Calculated properties

Q: What does revPBE give for La-site Ta (5-fold site) in tetragonal BiLa2 (space group I4/mmm) (1 out of 20) (remark: doubtful: it includes the strain energy of another functional's geometry)?
A: The substitution energy is 4.28 eV.

Task: estimate the HSE06@PBE result for the (11-20) surface of CdZnSSe (space group P3m1) (6.2 Å film).
Answer: ionisation energy 6.67 eV

Q: What does PET-OMAD-S (machine-learned potential) give for Y3Sc4N7 (space group C2/m)?
A: The formation energy from the elements is -1.95 eV per atom.

Task: estimate the DFT (PBEsol) result for tetragonal As2BaPd2 (space group P4/mmm).
Answer: volume per atom 21.2 A^3/atom

Q: What does PBE+rVV10L give for a (010)-oriented surface of orthorhombic PtSi2Ti (space group Pmn21) (16.4-Å-thick slab) (remark: doubtful: it includes the strain energy of another functional's geometry)?
A: The γ_surf is 1.88 J/m^2.

Q: What does DFT (PBEsol) give for trigonal AsPd2 (space group P31m)?
A: The DOS near EF (about ±0.4 eV) is 0.512 states/eV per atom.

Task: estimate the DFT (PBE) result for N-site Si (site 1 of 2) in trigonal AsIn2N (space group P3m1) (x_Si = 25%).
Answer: a-axis lattice constant 4.016 angstrom, lattice parameter c 13.56 angstrom, average of the 4 shortest interatomic distances from the doping site 2.602 angstrom and lattice volume change on a per-atom basis 6.948 %

Q: What does optB88-vdW give for a neutral I interstitial in monoclinic BiBrI2Sb2 (space group P21) (36-atom simulation cell)?
A: The theoretical largest energy gap near the Fermi level is 0.438 eV and the theoretical HOMO-LUMO gap is 0.000 eV.

Q: What does DFT (r2SCAN) give for tetragonal WSi2 (space group I4/mmm)?
A: The DOS near EF (about ±0.4 eV) is 0.101 states/eV per atom.

Q: What does DFT (r2SCAN) give for orthorhombic As3Ga2In (space group Cmc21)?
A: The volume per atom is 24.5 A^3/atom.

Q: What does DFT (r2SCAN) give for tetragonal Al4C4Th (space group I4/m)?
A: The a-axis lattice constant is 8.222 angstrom and the lattice parameter c is 3.333 angstrom.

Q: What does DFT-LDA give for K5NaSb2 (space group P3m1)?
A: The volume per atom is 37.8 A^3/atom.

Task: estimate the DFT (r2SCAN) result for Ti3C2F (space group P-4m2).
Answer: DOS near EF (about ±0.4 eV) 0.658 states/eV per atom, Hill shear modulus 70.31 GPa, Young's modulus (Voigt–Reuss–Hill average) 184.9 GPa, elastic stiffness coefficient c11 382.6 GPa, elastic stiffness coefficient c12 76.94 GPa and elastic stiffness coefficient c13 71.83 GPa

Task: estimate the DFT (PBEsol) result for δ-molybdenum mononitride (space group P63mc).
Answer: DOS near EF (about ±0.4 eV) 0.391 states/eV per atom

Task: estimate the GFN1-xTB (tight binding) result for Sc substituting for Ti in TiPtS2Se2 (space group P-3m1) (1 in 4) (remark: doubtful: it relaxed to a cell whose proportions differ from the given one's by over 8%).
Answer: DOS near EF (about ±0.4 eV) 0.864 states/eV per atom

Task: estimate the DFT (PBEsol) result for the (11-20) surface of GaAl4P2Sb3 (space group R3m) (4.2 Å film).
Answer: mean NN distance 2.459 angstrom, film thickness (nucleus to nucleus) 2.990 angstrom and shortest nearest-neighbor distance 2.296 angstrom